| Compound | Space group | System | Method | Result | experiment |
|---|---|---|---|---|---|
| Sc2AlN3 | C2/m | O substituting for N (site 4 of 4), 16.7% O | DFT-PBE | unit-cell parameter a 16.34 Å; b 3.150 Å; unit cell dimension c 5.351 Å; ΔV<sub>atom</sub>/V<sub>atom</sub> 1.244 % | - |
| Co(110) surface | Fm-3m, #225 | film thickness 12.4 Å | DFT-PBE | workfunction 4.41 eV | Co (fcc, Fm-3m): work function = 5 eV |
| InAlGaScO<sub>6</sub> | R3, #146 | silicon substituting for aluminum (Si<sub>Al</sub>), 1 out of 4 | MACE-MPA-0 (machine-learned potential) | substitution energy E<sub>sub</sub> 1.23 eV | - |
| Y2In2AlN5 | C2/m | - | DFT-PBEsol | unit-cell parameter a 5.717 Å; b 3.303 Å; unit cell dimension c 13.27 Å; mass density 6.756 g/cm3; nearest-neighbor distance averaged over all atoms 2.295 Å; average distance between Al and its 6 nearest neighbours 2.205 Å | - |